First-principles data

MFM capacitor at V = 0 (film: Pca21 Hf₀.₅Zr₀.₅O₂ (111), both electrodes: Ru (0001)), 6 cation planes thick, ordered alloy, hcp Ru strained to fit the film, abrupt single-domain model, polarization counted from cubic fluorite, with La in place of all the outermost cations and 1/2 O removed for each outermost cation at its top interface, polarized toward the top interface by r2SCAN+rVV10 (remark: not checked against measurements) → out-of-plane electric field E_film (negative if opposed to the polarization P) 3.0 MV/cm
MFM capacitor at V = 0 (film: Pca21 Hf₀.₅Zr₀.₅O₂ (001), both electrodes: W (110)), 8 cation monolayers of ordered alloy strained -2% biaxially, misfit taken up by straining the bcc W, atomically abrupt interfaces, no domain walls, polarization referred to the cubic fluorite structure by RPBE on r2SCAN+rVV10 geometries (remark: not checked against measurements) → out-of-plane electric field E_film (negative if opposed to the polarization P) 1.2 MV/cm